r2SCAN gives polar orthorhombic HfO2 (space group 29) with cation-site Cr at 6.25% and compensating O vacancies on 1.56% of the O sublattice (stress-free, one quasi-random Hf30Cr2O63 cell) an average low-frequency dielectric constant at constant strain of 21.0, a clamped static relative permittivity along a (long axis) of 18.7, a static relative permittivity ε_r along the b axis at constant strain of 22.7 and a static k value along the polar c axis at fixed strain of 21.6.
r2SCAN+rVV10 predicts that tetragonal (P42/nmc) ZrO2:La with La at a cation-site fraction of 6.25% and compensating V_O at an O-site fraction of 1.56% (clamped to the polar phase's (111) plane at +1% biaxial strain, in its own lowest orientation, one quasi-random Zr30La2O63 cell) (remark: this method missed its lab check) has an average low-frequency dielectric constant at constant strain of 46.4, a static ε^S_33 in the film frame, fourfold axis at ~55° to the film normal of 37.3, a lowest eigenvalue of the clamped static dielectric tensor of 21.2, an intermediate principal clamped static permittivity ε^S of 47.5 and a maximum principal value of the clamped static dielectric tensor (constant strain) of 70.5.